crystal  case  functional  remark  highest harmonic wavenumber of the defect with the host atoms frozen [cm^-1]  QTAIM charge of that N atom [e]
N on O's site in amorphous InGaZnO4 of low density (5.24 g/cm³)  charge -1, as a nitride ion, with N bonded to Ga at 1.85 Å, Ga at 1.93 Å, Zn at 1.99 Å, Zn at 2.12 Å  r2SCAN  a learned potential made the glass  724  -1.58